DFT results

GaN (gallium mononitride) (P6₃mc, hexagonal), wurtzite phase, (112̄0) biaxial tension, equal in-plane strains, zero stress normal to the plane
functional: RPBE
in-plane Cauchy stress (σ1 + σ2)/2 under 0.8% biaxial strain: 2.73 GPa
in-plane Cauchy stress (σ1 + σ2)/2 under 2% biaxial strain: 6.63 GPa
in-plane Cauchy stress (σ1 + σ2)/2 under 4% biaxial strain: 12.6 GPa
in-plane Cauchy stress (σ1 + σ2)/2 under 6% biaxial strain: 17.5 GPa
in-plane Cauchy stress (σ1 + σ2)/2 under 8% biaxial strain: 21.6 GPa
in-plane Cauchy stress (σ1 + σ2)/2 under 10% biaxial strain: 24.5 GPa

Ga₂O₃ (gallium sesquioxide) (C2/m, monoclinic), β-Ga2O3 structure type with b < c < a and β = 104°, under (001) biaxial tension, equal in-plane strains, zero out-of-plane normal stress
functional: PBEsol
remark: past the first instability in r2SCAN
in-plane Cauchy stress (σ1 + σ2)/2 under 6% biaxial strain: 17.9 GPa
in-plane Cauchy stress (σ1 + σ2)/2 under 8% biaxial strain: 22.5 GPa
in-plane Cauchy stress (σ1 + σ2)/2 under 10% biaxial strain: 25.8 GPa
in-plane Cauchy stress (σ1 + σ2)/2 under 10.5% biaxial strain: 26.0 GPa
in-plane Cauchy stress (σ1 + σ2)/2 under 11% biaxial strain: 25.9 GPa
in-plane Cauchy stress (σ1 + σ2)/2 under 11.5% biaxial strain: 25.1 GPa

LiNbO₃ (lithium metaniobate) (R3c, rhombohedral), structure type LiNbO₃, equal biaxial tensile strain parallel to (101̄0), stress-free along the normal
functional: RPBE
in-plane Cauchy stress (σ1 + σ2)/2 under 0.8% biaxial strain: 1.37 GPa
in-plane Cauchy stress (σ1 + σ2)/2 under 2% biaxial strain: 3.09 GPa
in-plane Cauchy stress (σ1 + σ2)/2 under 3% biaxial strain: 4.27 GPa
in-plane Cauchy stress (σ1 + σ2)/2 under 4% biaxial strain: 5.06 GPa
in-plane Cauchy stress (σ1 + σ2)/2 under 4.6% biaxial strain: 5.14 GPa
in-plane Cauchy stress (σ1 + σ2)/2 under 5% biaxial strain: 5.11 GPa

SiC (carborundum) (P6₃mc, hexagonal), 4H polytype, (101̄0) biaxial tension, equal in-plane strains, zero stress normal to the plane
functional: r2SCAN
in-plane Cauchy stress (σ1 + σ2)/2 under 0.8% biaxial strain: 4.49 GPa
in-plane Cauchy stress (σ1 + σ2)/2 under 2% biaxial strain: 10.8 GPa
in-plane Cauchy stress (σ1 + σ2)/2 under 4% biaxial strain: 20.0 GPa
in-plane Cauchy stress (σ1 + σ2)/2 under 6% biaxial strain: 27.6 GPa
in-plane Cauchy stress (σ1 + σ2)/2 under 8% biaxial strain: 33.9 GPa
in-plane Cauchy stress (σ1 + σ2)/2 under 10% biaxial strain: 38.7 GPa

Cu (Fm-3m), in biaxial tension in (110), equal strains in the plane, free along its normal
functional: r2SCAN
remark: past the first instability in r2SCAN
in-plane Cauchy stress (σ1 + σ2)/2 under 8% biaxial strain: 17.1 GPa
in-plane Cauchy stress (σ1 + σ2)/2 under 10% biaxial strain: 19.6 GPa
in-plane Cauchy stress (σ1 + σ2)/2 under 12% biaxial strain: 21.5 GPa
in-plane Cauchy stress (σ1 + σ2)/2 under 14% biaxial strain: 22.9 GPa
in-plane Cauchy stress (σ1 + σ2)/2 under 16% biaxial strain: 23.9 GPa
in-plane Cauchy stress (σ1 + σ2)/2 under 18% biaxial strain: 24.5 GPa

Ir (iridium) (Fm3̄m, cubic), (100) equi-biaxial tensile straining with free Poisson relaxation perpendicular to the plane
functional: PBEsol
in-plane Cauchy stress (σ1 + σ2)/2 under 0.8% biaxial strain: 5.35 GPa
in-plane Cauchy stress (σ1 + σ2)/2 under 2% biaxial strain: 12.6 GPa
in-plane Cauchy stress (σ1 + σ2)/2 under 4% biaxial strain: 22.7 GPa
in-plane Cauchy stress (σ1 + σ2)/2 under 6% biaxial strain: 30.3 GPa

SiO₂ (silicon(IV) oxide) (P3₁21, trigonal), α-quartz form, balanced biaxial tensile strain parallel to (112̄0), with Poisson relaxation along the normal
functional: r2SCAN
in-plane Cauchy stress (σ1 + σ2)/2 under 6.5% biaxial strain: 8.36 GPa
in-plane Cauchy stress (σ1 + σ2)/2 under 7% biaxial strain: 9.48 GPa
in-plane Cauchy stress (σ1 + σ2)/2 under 8% biaxial strain: 11.7 GPa
in-plane Cauchy stress (σ1 + σ2)/2 under 10% biaxial strain: 15.9 GPa
in-plane Cauchy stress (σ1 + σ2)/2 under 12% biaxial strain: 20.1 GPa
in-plane Cauchy stress (σ1 + σ2)/2 under 14% biaxial strain: 24.0 GPa

Ta (elemental tantalum) (Im3̄m, cubic), (111) equi-biaxial tensile straining with free Poisson relaxation perpendicular to the plane
functional: r2SCAN
in-plane Cauchy stress (σ1 + σ2)/2 under 0.8% biaxial strain: 2.25 GPa
in-plane Cauchy stress (σ1 + σ2)/2 under 2% biaxial strain: 5.32 GPa
in-plane Cauchy stress (σ1 + σ2)/2 under 4% biaxial strain: 8.29 GPa
in-plane Cauchy stress (σ1 + σ2)/2 under 6% biaxial strain: 12.5 GPa

CoSi₂ (cobalt disilicide) (Fm3̄m, cubic), cubic fluorite phase, isotropic in-plane tensile strain in (100), stress-free along the normal
functional: RPBE
remark: past the first instability in r2SCAN
in-plane Cauchy stress (σ1 + σ2)/2 under 26% biaxial strain: 27.6 GPa
in-plane Cauchy stress (σ1 + σ2)/2 under 28% biaxial strain: 27.3 GPa
in-plane Cauchy stress (σ1 + σ2)/2 under 30% biaxial strain: 26.8 GPa

C (carbon) (Fd3̄m, cubic), (100) equi-biaxial tensile straining with free Poisson relaxation perpendicular to the plane
functional: RPBE
in-plane Cauchy stress (σ1 + σ2)/2 under 0.8% biaxial strain: 8.68 GPa
in-plane Cauchy stress (σ1 + σ2)/2 under 2% biaxial strain: 20.7 GPa
in-plane Cauchy stress (σ1 + σ2)/2 under 4% biaxial strain: 38.4 GPa
in-plane Cauchy stress (σ1 + σ2)/2 under 6% biaxial strain: 53.4 GPa
in-plane Cauchy stress (σ1 + σ2)/2 under 8% biaxial strain: 65.9 GPa
in-plane Cauchy stress (σ1 + σ2)/2 under 10% biaxial strain: 76.3 GPa

GaAs (gallium monoarsenide) (F4̄3m, cubic), (100) equi-biaxial tensile straining with free Poisson relaxation perpendicular to the plane
functional: RPBE
in-plane Cauchy stress (σ1 + σ2)/2 under 12% biaxial strain: 7.69 GPa
in-plane Cauchy stress (σ1 + σ2)/2 under 14% biaxial strain: 8.32 GPa
in-plane Cauchy stress (σ1 + σ2)/2 under 16% biaxial strain: 8.85 GPa
in-plane Cauchy stress (σ1 + σ2)/2 under 18% biaxial strain: 9.19 GPa
in-plane Cauchy stress (σ1 + σ2)/2 under 20% biaxial strain: 9.40 GPa
in-plane Cauchy stress (σ1 + σ2)/2 under 22% biaxial strain: 9.37 GPa

NiSi (nickel monosilicide) (Pnma, orthorhombic), MnP-type, b < a < c, equibiaxial tensile strain in the (100) plane, relaxed along the plane normal
functional: PBEsol
remark: not well converged with the k-mesh, so an early peak may not be real
in-plane Cauchy stress (σ1 + σ2)/2 under 7.2% biaxial strain: 13.3 GPa
in-plane Cauchy stress (σ1 + σ2)/2 under 7.4% biaxial strain: 13.3 GPa
in-plane Cauchy stress (σ1 + σ2)/2 under 7.7% biaxial strain: 13.0 GPa
in-plane Cauchy stress (σ1 + σ2)/2 under 8% biaxial strain: 12.3 GPa